DFT results

Within r2SCAN meta-GGA, a (100)-oriented surface of NpAsS (space group P4/nmm) (7.6 Å thick film) is found to have a net magnetic moment of 1.31 μB per atom.
Fe3Co2Ni (space group P4mm) was studied in DFT (PBEsol), where its net magnetic moment equals 1.78 μB per atom.